Formula, Space group, Case, experiment, Method, Remark, Result
FrYO2, #194, "N at the O position (N_O), 1 in every 16 substituted", -, revM06, doubtful, theoretical widest gap near the Fermi level 3.783 eV
Y4Co4Ga, C2/m, "(010) surface, 8.0 Å film", -, DFT-PBEsol, -, density of states within about 0.2 eV of the Fermi level 0.812 states/eV per atom
PtCu3Zn, C2/m, "(100) surface, 8.2 Å film", -, DFT-r2SCAN, -, work function 4.33 eV
RaAg2SiSe4, #23, -, -, DFT-r2SCAN, -, theoretical band gap 0.94 eV
Ta3Mo5, #123, -, -, HSE12, -, density of states within about 0.4 eV of the Fermi level 0.431 states/eV per atom
Hf3Fe2Cu(110) slab, #123, film 6.6 angstroms in thickness, -, DFT-PBEsol, -, work function 4.24 eV
δ-TaNO, -, "neutral O vacancy (V_O), supercell of 30 atoms", undoped TaNO (phase not stated): band gap 2.4 eV (approximate), DFT-PBEsol, -, theoretical widest gap near the Fermi level 1.587 eV; theoretical gap between filled and empty levels 0.000 eV
Y4CSn2(100) slab, #139, film 4.7 angstroms in thickness, -, HISS, doubtful: it includes the strain energy of another functional's geometry, surface energy 1.04 J/m²